With DFT-r2SCAN, we obtain for cubic magnesium peroxide a lowest zone-center optical phonon frequency (negative if imaginary) of 227.3 cm⁻¹. Calculations on hcp rhodium (P6_3/mmc) (at 8 GPa) with DFT-r2SCAN yield a bulk resistivity at room temperature of 8.1 μΩ-cm. In the lab, Rh (Fm-3m) at ambient pressure shows a resistivity of 4.7 μΩ cm (273 K, electrodeposit). With BLYP, we obtain for Y2PdAg (Amm2) an electronic density of states near the Fermi level (within about 0.2 eV) of 0.681 states/eV per atom and a Fermi velocity averaged over the Fermi surface of 4.117 10⁵ m/s. Calculations on Bi4Te3 (R-3m) with GFN1-xTB (tight binding) yield an atomic volume of 31.4 Å³ per atom. With DD-r2SCANH, we obtain for AlPO4 (Cmcm) a calculated E_g^dir of 9.573 eV. Calculations on Pd2Ga3 (P-3m1) (on the lattice of Pd2Al3) with DFT-HSE06 yield a calculated VBM–CBM gap of 0.00 eV. With DFT-PBEsol, we obtain for palladium silicide (P-62m) an electronic density of states near the Fermi level (within about 0.2 eV) of 0.208 states/eV per atom. Calculations on monoclinic gallium oxide (at 15 GPa) with RS-DDH yield a calculated VBM–CBM gap of 5.47 eV. In the lab, Ga2O3 (C2/m) at ambient pressure shows a band gap of 4.8 eV (approximate). With PET-OMat-S (machine-learned potential), we obtain for Ti4PtLi (P4/mmm) a formation energy per atom of -0.24 eV/atom. Calculations on dreyerite (bismuth vanadate) with r2SCAN+D3(BJ)-ATM yield an average high-frequency dielectric constant of 5.353, a zero-frequency electronic refractive index (directional average) of 2.314 and an optical anisotropy Δn (n_e − n_o) of 0.319. In the lab, BiVO4 (phase not stated) shows a refractive index of 2.45 (at 670 nm, mean index). With DFT-r2SCAN, we obtain for L12 CrNi3 (+2% uniaxial strain along [001]) an electronic density of states near the Fermi level (within about 0.2 eV) of 1.055 states/eV per atom, a Fermi velocity averaged over the Fermi surface of 2.161 10⁵ m/s, a spin polarisation of the electronic states near the Fermi level of 80.38 %, a highest spin magnetic moment among all atomic sites of 2.679 Bohr magnetons, an E_strain of 1.752 meV per atom and an applied uniaxial stress (σ > 0 for tension) of 2.942 GPa. With DFT-r2SCAN, we obtain for ordered Sn0.75Ge0.25O2 (P-4m2) (at 5 GPa) a calculated E_g^dir of 2.655 eV. With DFT-PBEsol, we obtain for Cd6ZnSe7 (R3m) (remark: without LO-TO splitting) a highest-frequency Γ mode without LO–TO splitting of 222 cm⁻¹. Calculations on Na2LaBiTe4 (P2/m) with mTASK yield a calculated E_g^dir of 2.557 eV. Calculations on CaMnSi2O6 (R-3) (-1% uniaxial strain along [11-20]) with DFT-HSE06 yield a lowest zone-center optical phonon frequency (negative if imaginary) of 137.4 cm⁻¹. Calculations on NaLi2LaP2 (P-3m1) with PET-OMat-S (machine-learned potential) (remark: without LO-TO splitting) yield a highest-frequency Γ mode without LO–TO splitting of 387 cm⁻¹.